compound & space group & method & result \\
\hline
gamma′-NiFe$_{3}$N & - & r2SCAN & elastic modulus c$_{11}$ 310 GPa; elastic modulus c$_{12}$ 152 GPa; elastic modulus c$_{44}$ 43.2 GPa \\
La$_{4}$B$_{3}$C$_{4}$ & P2/m & r2SCAN & elastic modulus c$_{44}$ 13.4 GPa; elastic modulus c$_{55}$ 39.1 GPa; elastic modulus c$_{66}$ 62.9 GPa; elastic modulus c$_{15}$ -0.3 GPa; elastic modulus c$_{25}$ -1.5 GPa; elastic modulus c$_{35}$ 31.1 GPa \\
CaMgPt$_{2}$Si$_{2}$ (calcium magnesium platinum silicide) & P$\bar{3}$m1 & r2SCAN & elastic modulus c$_{11}$ 223 GPa; elastic modulus c$_{12}$ 97.8 GPa; elastic modulus c$_{13}$ 63.4 GPa; elastic modulus c$_{33}$ 110 GPa; elastic modulus c$_{44}$ 34.9 GPa; elastic modulus c$_{14}$ 7.9 GPa \\
Ni$_{2}$CrV$_{3}$P$_{6}$O$_{24}$ & P1 & r²SCAN+U & elastic modulus c$_{44}$ 65.6 GPa; elastic modulus c$_{55}$ 60.1 GPa; elastic modulus c$_{66}$ 66.4 GPa; elastic modulus c$_{14}$ 4.6 GPa; elastic modulus c$_{15}$ 1.0 GPa; elastic modulus c$_{16}$ -5.0 GPa \\
NiGeSe$_{3}$ & C2/m & r²SCAN+rVV10 & elastic modulus c$_{11}$ 37.2 GPa; elastic modulus c$_{12}$ 12.2 GPa; elastic modulus c$_{13}$ 14.5 GPa; elastic modulus c$_{22}$ 159 GPa; elastic modulus c$_{23}$ 14.2 GPa; elastic modulus c$_{33}$ 26.7 GPa \\
Mg5Au4In & P4/mmm & r2SCAN & elastic modulus c$_{11}$ 99.5 GPa; elastic modulus c$_{12}$ 64.6 GPa; elastic modulus c$_{13}$ 64.8 GPa; elastic modulus c$_{33}$ 85.8 GPa; elastic modulus c$_{44}$ 34.1 GPa; elastic modulus c$_{66}$ 49.1 GPa \\
MgCrIn5 & P4/mmm & r2SCAN & elastic modulus c$_{11}$ 60.6 GPa; elastic modulus c$_{12}$ 33.0 GPa; elastic modulus c$_{13}$ 47.8 GPa; elastic modulus c$_{33}$ 50.2 GPa; elastic modulus c$_{44}$ 11.8 GPa; elastic modulus c$_{66}$ 6.0 GPa \\
Mo-Pd-Pt compound MoPd$_{4}$Pt$_{4}$ & I4/mmm & r2SCAN & elastic modulus c$_{11}$ 363 GPa; elastic modulus c$_{12}$ 161 GPa; elastic modulus c$_{13}$ 208 GPa; elastic modulus c$_{33}$ 315 GPa; elastic modulus c$_{44}$ 109 GPa; elastic modulus c$_{66}$ 58.1 GPa \\
La-Sn compound LaSn & Cmcm & r2SCAN & elastic modulus c$_{11}$ 100 GPa; elastic modulus c$_{12}$ 30.3 GPa; elastic modulus c$_{13}$ 56.4 GPa; elastic modulus c$_{22}$ 124 GPa; elastic modulus c$_{23}$ 19.3 GPa; elastic modulus c$_{33}$ 100 GPa \\
GdCuO3 & Pnma & r2SCAN & elastic modulus c$_{44}$ 83.9 GPa; elastic modulus c$_{55}$ 59.6 GPa; elastic modulus c$_{66}$ 73.0 GPa \\
BaIn$_{2}$P$_{4}$O$_{14}$ & C2/c & r2SCAN & elastic modulus c$_{44}$ 26.6 GPa; elastic modulus c$_{55}$ 55.2 GPa; elastic modulus c$_{66}$ 45.9 GPa; elastic modulus c$_{15}$ 3.2 GPa; elastic modulus c$_{25}$ 12.1 GPa; elastic modulus c$_{35}$ 13.3 GPa \\
Cu3AuS2 & R-3m & r2SCAN & elastic modulus c$_{11}$ 75.6 GPa; elastic modulus c$_{12}$ 69.4 GPa; elastic modulus c$_{13}$ 74.3 GPa; elastic modulus c$_{33}$ 76.1 GPa; elastic modulus c$_{44}$ 2.8 GPa; elastic modulus c$_{14}$ -0.6 GPa \\
La$_{3}$Ir$_{2}$Si$_{4}$ (lanthanum iridium silicide) & C2/m & r2SCAN & elastic modulus c$_{11}$ 149 GPa; elastic modulus c$_{12}$ 80.1 GPa; elastic modulus c$_{13}$ 71.1 GPa; elastic modulus c$_{22}$ 166 GPa; elastic modulus c$_{23}$ 88.9 GPa; elastic modulus c$_{33}$ 152 GPa \\
silver indium tungstate & C2/c & r2SCAN & elastic modulus c$_{46}$ -18.3 GPa \\
Gd-Cu-Sn compound Gd$_{3}$Cu$_{4}$Sn$_{4}$ & Immm & r2SCAN & elastic modulus c$_{44}$ 47.3 GPa; elastic modulus c$_{55}$ 51.9 GPa; elastic modulus c$_{66}$ 64.2 GPa \\
BaAl$_{2}$Ti$_{2}$O$_{8}$ (barium aluminum titanium oxide) & P$\bar{3}$ & r2SCAN & elastic modulus c$_{15}$ 4.2 GPa \\